r²SCAN predicts that FeO2H (space group Pna21) has a total magnetic moment per atom of 0.00 Bohr magnetons per atom.

r²SCAN predicts that Cu3Ba4TeO12 (space group R-3m) has a density of 6.55 g/cm³, a decomposition energy (negative if stable) of 61 meV per atom and an E_coh per atom of 4.59 eV per atom.

r2SCAN+D4 predicts that WO3 (space group Pna21) has a total magnetic moment per atom of 0.00 Bohr magnetons per atom.

r²SCAN predicts that Li2MgTa2O7 (space group P-1) has a calculated electronic band gap of 4.49 eV.